Simulation summary

HSE predicts that monoclinic Mg3Al2N4 (C2/c) has a calculated smallest direct band-gap energy Eg,dir of 4.13 eV, a ρ of 3.14 g cm⁻³ and a formation energy ΔEcp relative to the most competing phases of 96 meV atom⁻¹. In the lab, Mg3Al2N4 (hexagonal) shows a density of 3.05 g/cm³. r2SCAN+rVV10 gives the (0001) rhombohedral Sc4Au3Al surface (R-3m) a γ_surf of 1.59 J m⁻².